Li2BeSiS4 in I-4 by HSE06 → computed smallest direct band-gap energy Eg,dir 4.23 eV, ρ_calc 2.10 g/cm3